At the r2SCAN level, orthorhombic intermetallic Ti2TaMo (space group Immm, No. 71) shows an interband ε2 (3 eV) of 17 and an interband ε2 (5 eV) of 13.
According to r2SCAN, tetragonal SnGaCuRhLa (space group P4/nmm, No. 129) has an interband ε2 (0.5 eV) of 52, an interband ε2 (0.75 eV) of 49, an interband ε2 (1 eV) of 40, an interband ε2 (1.25 eV) of 31, an interband ε2 (1.5 eV) of 24 and an interband ε2 (2 eV) of 13.
According to r2SCAN, monoclinic intermetallic Ba4Au3 (space group C2/m, No. 12) has an interband ε2 (0.5 eV) of 40, an interband ε2 (0.75 eV) of 32, an interband ε2 (1 eV) of 26, an interband ε2 (1.25 eV) of 25, an interband ε2 (1.5 eV) of 16 and an interband ε2 (2 eV) of 6.6.
At the r2SCAN level, orthorhombic intermetallic Ca2CuAu (space group Amm2, No. 38) shows an interband ε2 (0.5 eV) of 39, an interband ε2 (0.75 eV) of 37, an interband ε2 (1 eV) of 28, an interband ε2 (1.25 eV) of 16, an interband ε2 (1.5 eV) of 12 and an interband ε2 (2 eV) of 11.
According to r2SCAN+rVV10, tetragonal barium bismuth phosphide Ba4BiP (space group P4/mmm, No. 123) has an interband ε2 (3 eV) of 10 and an interband ε2 (5 eV) of 6.5.
At the r2SCAN level, tetragonal calcium gold tin germanide CaAu2SnGe (space group P4/nmm, No. 129) shows an interband ε2 (0.5 eV) of 54, an interband ε2 (0.75 eV) of 26, an interband ε2 (1 eV) of 15, an interband ε2 (1.25 eV) of 17, an interband ε2 (1.5 eV) of 16 and an interband ε2 (2 eV) of 9.9.
At the r2SCAN level, tetragonal intermetallic Sr3MgGa2 (space group P4/mmm, No. 123) shows an interband ε2 (0.5 eV) of 47, an interband ε2 (0.75 eV) of 51, an interband ε2 (1 eV) of 30, an interband ε2 (1.25 eV) of 17, an interband ε2 (1.5 eV) of 15 and an interband ε2 (2 eV) of 11.
At the r2SCAN level, tetragonal intermetallic NiPdZn2 (space group P4/mmm, No. 123) shows an interband ε2 (3 eV) of 9.5 and an interband ε2 (5 eV) of 8.8.